First-principles data

DFT-r2SCAN gives interstitial O near the interface of SiO₂ with Al₀.₂₅Ga₀.₇₅N of either polarity (2.4 Å into the Al0.25Ga0.75N from interface 2, the N face, (000-1), of Al0.25Ga0.75N against SiO2, bonded to 2 Al + 2 Ga at charge +2, bonded to 2 Al + 1 Ga at charge -2, Fermi level at the VBM of Al0.25Ga0.75N, against O2 molecules) (remark: one site in one model; includes a wider rearrangement of the stack; the defect moves or rebonds away from this site; not checked against measurements) a formation energy (charge +2) of -1.65 eV.
r²SCAN+rVV10 predicts that an extra hydrogen atom in an interstitial position near the boundary between Al₂O₃ (amorphous) and MoS₂ (monolayer) (6.5 Å into the amorphous Al2O3 from interface 1, bonded to 1 O at charge +1, bonded to 2 Al at charge -1, Fermi level at the VBM of monolayer MoS2, against H2 molecules) (remark: one site in one model; its depth differs with its charge; not checked against measurements) has a formation energy (charge -1) of 2.22 eV.
RPBE//rev-vdW-DF2 gives AlCl₃F adsorbed on Al-terminated D023-ZrAl₃(110) (remark: the same calculation in rev-vdW-DF2 missed its lab check; some starts fell apart, so it may be short-lived) a formation energy (against Al(s), HCl(g), HF(g) and H2(g)) of -5.59 eV.
r²SCAN+rVV10//rev-vdW-DF2 predicts that SiCl₃/Mo₃Si(110) (Si-terminated, Si precoverage 5.9 nm⁻²) (1.35 nm² cell) (remark: the same calculation in rev-vdW-DF2 missed its lab check on clean surfaces) has a formation energy (against HCl(g), SiH4(g) and H2(g)) of -2.97 eV and a change in adsorption energy from the clean surface (positive if weaker) of 0.78 eV.
DFT-r2SCAN gives interstitial O near the interface of amorphous ZrO2 on amorphous SiO2 (0.6 Å into the amorphous ZrO2 from interface 1, bonded to 2 O at charge +2, bonded to 2 Si + 1 Zr at charge -2, Fermi level at the VBM of amorphous ZrO2, against O2 molecules) (remark: one site in one model; the defect moves or rebonds away from this site; not checked against measurements) a formation energy (charge +1) of -0.03 eV and a formation energy (charge 0) of 0.70 eV.
DFT-HSE06 predicts that a substitutional chlorine impurity (Cl_O) in an amorphous oxide of Ga and Zn in the atomic ratio 1:1 (at an O site originally bonded to Ga at 1.85 Å, Ga at 1.89 Å, Zn at 1.97 Å, Fermi level at the conduction band minimum, against ½Cl2 and ½O2) (remark: a learned potential made the glass; not checked against measurements; one site in one model) has a formation energy (charge +1) of 2.39 eV.
rev-vdW-DF2 gives atomic N on Ru (0001) pre-dosed with MeCp at 1.9 nm⁻² (1.59 nm² cell) (remark: this method missed its lab check on clean surfaces) a formation energy (against NH3(g) and H2(g)) of -0.38 eV.
r²SCAN+rVV10//rev-vdW-DF2 gives Al(N(CH3)2)(acac) adsorbed on Al/Cu-terminated θ-CuAl2(101) (acac: acetylacetonate) (remark: the same calculation in rev-vdW-DF2 missed its lab check) a formation energy (against Al(s), CH4(g), H2O(g), NH3(g) and H2(g)) of 4.10 eV.
r²SCAN+rVV10//rev-vdW-DF2 predicts that cyclo[CCH2CH2CHCHCH2CH2CH] adsorbed on Ir(211) precovered with 3.7 O per nm² (1.09 nm² cell) (remark: the same calculation in rev-vdW-DF2 missed its lab check on clean surfaces) has a formation energy (against CH4(g) and H2(g)) of 7.00 eV and a change in adsorption energy from the clean surface (positive if weaker) of 1.24 eV.
DFT-r2SCAN predicts that one In atom replacing Al in the vicinity of the bixbyite-type In₂O₃(001)/amorphous Al₂O₃ interface (0.9 Å into the amorphous Al2O3 from interface 1, at a site bonded to 4 O, Fermi level at the VBM of bixbyite In2O3, against tetragonal In and fcc Al) (remark: one site in one model; not checked against measurements) has a formation energy (charge 0) of 4.50 eV.
DFT-HSE06 gives interstitial H near the interface of HfO2 on Si(001) (0.5 Å into the Si from interface 2, the lower (001) face of Si against HfO2, bonded to 1 O at charge +1, bonded to 2 Hf at charge -1, Fermi level at the VBM of Si, against H2 molecules) (remark: one site in one model; not checked against measurements) a formation energy (charge 0) of 1.63 eV.
HISS predicts that interstitial Si near the interface of SiO2 on Si(001) (model 3) (2.3 Å into the amorphous SiO2 from interface 1, bonded to 2 O + 2 Si at charge +2, bonded to 3 Si at charge -2, Fermi level at the VBM of Si, against Si) (remark: one site in one model; its depth differs with its charge; not checked against measurements) has a formation energy (charge -1) of 3.36 eV and a formation energy (charge -2) of 6.00 eV.
DFT-HSE06 gives missing N atom near the interface of a Si₃N₄ film on GaN(11̄00) (4.4 Å into the GaN from interface 2, at a site bonded to 4 Ga, Fermi level at the VBM of GaN, against N2 molecules) (remark: one site in one model; not checked against measurements) a formation energy (charge +1) of 1.11 eV, a formation energy (charge 0) of 4.11 eV and a formation energy (charge -1) of 7.20 eV.
DFT-HSE06 gives a Ga vacancy near the interface of Al₂O₃ on In₀.₅Ga₀.₅As(001) with As surface termination (8.3 Å into the In0.5Ga0.5As from interface 1, the upper As-terminated (001) face of In0.5Ga0.5As against Al2O3, at a site bonded to 4 As, Fermi level at the VBM of In0.5Ga0.5As, against α-Ga) (remark: one site in one model; the defect moves or rebonds away from this site; a hybrid's energy for a metal is a doubtful reference; not checked against measurements) a formation energy (charge 0) of 3.42 eV.
DFT-r2SCAN gives Cl_i in a melt-quenched a-InGaZnO₄ model, dT/dt = -3 K/ps during the quench (at a site where it rests at charge -1 as a chloride ion, with Cl bonded to Ga at 2.43 Å, In at 2.60 Å, Zn at 2.71 Å, Fermi level at the conduction band minimum, against ½Cl2) (remark: a learned potential made the glass; not checked against measurements; one site in one model; includes a lasting rearrangement of the glass) a formation energy (charge -1) of -0.93 eV.
RPBE//rev-vdW-DF2 predicts that atomic H adsorbed on Co/Si-terminated CoSi(100) precovered with 17.9 H per nm² (1.17 nm² cell) (remark: the same calculation in rev-vdW-DF2 missed its lab check on clean surfaces) has a formation energy (against H2(g)) of 0.13 eV and a change in adsorption energy from the clean surface (positive if weaker) of 0.24 eV.
rev-vdW-DF2 predicts that CH₂OH* on Mo(110) at an EtCp precoverage of 2.3 nm⁻² (1.75 nm² cell) (remark: this method missed its lab check on clean surfaces) has a formation energy (against CH4(g), H2O(g) and H2(g)) of 0.81 eV.
optB88-vdW//rev-vdW-DF2 predicts that atomic C adsorbed on Ru/Si-terminated CsCl-type RuSi(110) precovered with 14.4 Si per nm² (0.97 nm² cell) (remark: the same calculation in rev-vdW-DF2 missed its lab check on clean surfaces; the surface itself rearranges) has a formation energy (against CH4(g) and H2(g)) of 1.40 eV and a change in adsorption energy from the clean surface (positive if weaker) of -0.78 eV.
r²SCAN+rVV10//rev-vdW-DF2 predicts that a CH₂C adsorbate on Al-terminated Al₃Ti(110) bearing 10.7 C atoms nm⁻² (1.4 nm² cell) (remark: the same calculation in rev-vdW-DF2 missed its lab check on clean surfaces; the surface itself rearranges; the layer rearranges into a lower form than its reference; the layer has a lower arrangement that the search missed; may include a further rebuilding of the surface) has a formation energy (against CH4(g) and H2(g)) of 1.70 eV.
rev-vdW-DF2 predicts that CH₂OH/Rh(111) with 1.3 acac nm⁻² preadsorbed (1.57 nm² cell, acac: acetylacetonate) (remark: this method missed its lab check on clean surfaces) has a formation energy (against CH4(g), H2O(g) and H2(g)) of 0.89 eV.
RPBE//rev-vdW-DF2 predicts that Al(CH₃)₂(ads) on (Al,Co)-terminated CoAl(110) with CH₂CHCH₂(ads) already present at 3.3 nm⁻² (0.91 nm² cell) (remark: the same calculation in rev-vdW-DF2 missed its lab check on clean surfaces) has a formation energy (against Al(s), CH4(g) and H2(g)) of 0.98 eV.
optB88-vdW//rev-vdW-DF2 predicts that SiI2OCH(CH2N(CH3)2)(CH3) adsorbed on Ni/Si-terminated NiSi(010) (axes b < a < c) (remark: the same calculation in rev-vdW-DF2 missed its lab check; the surface itself rearranges) has a formation energy (against CH4(g), NH3(g), H2O(g), SiH4(g), HI(g) and H2(g)) of -0.39 eV.
DFT-HSE06 gives interstitial C near the interface of SiO2 on 4H-SiC(1-100) (1.0 Å into the amorphous SiO2 from interface 2, bonded to 1 C + 1 O at charge +2, bonded to 1 C + 1 O + 1 Si at charge -2, Fermi level at the VBM of 4H-SiC, against graphite) (remark: one site in one model; not converged with the cell's size; not checked against measurements) a formation energy (charge -2) of 9.20 eV.
DFT-r2SCAN gives a near-interface Ga vacancy, HfO₂ on (0001) GaN (3.5 Å into the GaN from interface 1, the Ga face, (0001), of GaN against HfO2, at a site bonded to 4 N, Fermi level at the VBM of GaN, against α-Ga) (remark: one site in one model; not checked against measurements) a formation energy (charge -1) of 7.61 eV, a formation energy (charge -2) of 8.66 eV and a formation energy (charge -3) of 10.18 eV.
DFT-r2SCAN gives gallium vacancy near the heterointerface of pseudomorphic Al₀.₅Ga₀.₅N grown on GaN(0001) (6.2 Å into the GaN from interface 1, the Ga face, (0001), of GaN against Al0.5Ga0.5N, at a site bonded to 4 N, Fermi level at the VBM of GaN, against α-Ga) (remark: one site in one model; the defect moves or rebonds away from this site; not checked against measurements) a formation energy (charge +4) of 7.48 eV, a formation energy (charge +3) of 7.07 eV and a formation energy (charge +2) of 7.42 eV.
rev-vdW-DF2 predicts that Al(CH3)2 adsorbed on Al-terminated γ-TiAl(110) precovered with 3.7 CH3CH(CH3)O per nm² (1.37 nm² cell) (remark: this method missed its lab check on clean surfaces; the layer rearranges into a higher form than its reference, and a lower one may exist; the search may have missed a lower arrangement of the layer) has a formation energy (against Al(s), CH4(g) and H2(g)) of 0.18 eV.
HISS gives interstitial O in non-crystalline In-Zn oxide of metal ratio In:Zn = 5:1 (at a site where it rests at charge 0 as a peroxide ion, with O bonded to In at 2.19 Å, In at 2.20 Å, In at 2.64 Å, and O bonded to In at 2.13 Å, In at 2.29 Å, Fermi level at the conduction band minimum, against ½O2) (remark: a learned potential made the glass; not checked against measurements, and a related check on crystals missed; one site in one model) a formation energy (charge -2) of -1.35 eV.
rev-vdW-DF2 gives Al(C2H5)Cp adsorbed on Al-terminated NiAl(100) (remark: this method missed its lab check; an adsorbate's ring lies on the surface, and has nearly left its metal) a formation energy (against Al(s), CH4(g) and H2(g)) of 4.98 eV.
DFT-r2SCAN predicts that an N vacancy near the interface of Si3N4 on the polar faces of Al0.25Ga0.75N (1.4 Å into the Al0.25Ga0.75N from interface 1, the metal face, (0001), of Al0.25Ga0.75N against Si3N4, at a site bonded to 4 Ga, Fermi level at the VBM of Al0.25Ga0.75N, against N2 molecules) (remark: one site in one model; not checked against measurements) has a formation energy (charge +3) of 1.19 eV, a formation energy (charge +2) of 1.33 eV, a formation energy (charge +1) of 1.36 eV, a formation energy (charge 0) of 3.97 eV and a formation energy (charge -1) of 6.87 eV.
DFT-r2SCAN predicts that a Si vacancy near the interface of Si2N2O on Si(001) (2.3 Å into the Si from interface 1, at a site bonded to 4 Si, Fermi level at the VBM of Si, against Si) (remark: one site in one model; includes a wider rearrangement of the stack; not checked against measurements) has a formation energy (charge 0) of 2.99 eV.
optB88-vdW//rev-vdW-DF2 gives additional H atom adsorbed on the Si-terminated (111) surface of NiSi₂ carrying 5.2 preadsorbed H per nm² (1.15 nm² cell) (remark: the same calculation in rev-vdW-DF2 missed its lab check on clean surfaces) a formation energy (against H2(g)) of -0.24 eV and a change in adsorption energy from the clean surface (positive if weaker) of 0.06 eV.
rev-vdW-DF2 gives Si-terminated HfSi(210) (lattice constants b < c < a) with adsorbed CCHCC (remark: this method missed its lab check) a formation energy (against CH4(g) and H2(g)) of 5.86 eV.